Calculated properties

titanium molybdenum gallium carbide TiMo3Ga2C2 [P3m1], neutral vacant gallium site (next to 6 Ga and 6 Mo), 32-atom supercell by r2SCAN → average outward displacement of the defect's nearest neighbors -0.003 Å, largest displacement of a host atom 0.053 Å
HfSn3O8 [Cm], neutral O vacancy (site 8 of 8), 36-atom cell by HSE06 → average outward displacement of the defect's nearest neighbors 0.010 Å, largest displacement of a host atom 0.260 Å
Ta2WVS8 [Imm2], neutral S vacancy (site 2 of 4), 24-atom cell by r²SCAN+D3(BJ) → average outward displacement of the defect's nearest neighbors 0.115 Å, largest displacement of a host atom 0.445 Å
TiNbGe [P-62m], neutral Ge vacancy (6-fold site), 27-atom cell by r2SCAN → average outward displacement of the defect's nearest neighbors -0.256 Å, largest displacement of a host atom 0.281 Å
CaY3Ag4 [P4/mmm], neutral Ag-on-Y antisite (site 2 of 3), 32-atom cell by r2SCAN → average outward displacement of the defect's nearest neighbors 0.071 Å, largest displacement of a host atom 0.146 Å
strontium manganese iron oxide Sr2MnFeO6 [P4/mmm], neutral vacant strontium site, 40-atom supercell by r2SCAN → average outward displacement of the defect's nearest neighbors 0.073 Å, largest displacement of a host atom 0.128 Å
vanadium gold copper carbide V4AuCuC2 [P-6m2], neutral vacant vanadium site (site 2 of 2), 32-atom supercell by r2SCAN → average outward displacement of the defect's nearest neighbors 0.027 Å, largest displacement of a host atom 0.080 Å
HfZrMoN3 [P63mc], neutral Zr-on-Mo antisite, 48-atom cell by r2SCAN → average outward displacement of the defect's nearest neighbors 0.056 Å, largest displacement of a host atom 0.059 Å
Sn3GeSi2 [Cm], neutral germanium antisite on the tin site (next to 1 Ge and 3 Sn), 36-atom supercell by r2SCAN → average outward displacement of the defect's nearest neighbors -0.125 Å, largest displacement of a host atom 0.139 Å
scandium fluoride ScF3 [R-3c], neutral vacant fluorine site, 32-atom supercell by PBEsol → average outward displacement of the defect's nearest neighbors -0.031 Å, largest displacement of a host atom 0.148 Å
WNbS3Te [Pm], neutral vacant tungsten site, 36-atom supercell by r²SCAN+D3(BJ) → average outward displacement of the defect's nearest neighbors 0.023 Å, largest displacement of a host atom 0.254 Å
RuCo6Cu5 [Pm], neutral Cu vacancy (next to 4 Co and 8 Cu), 48-atom cell by r2SCAN → average outward displacement of the defect's nearest neighbors -0.028 Å, largest displacement of a host atom 0.059 Å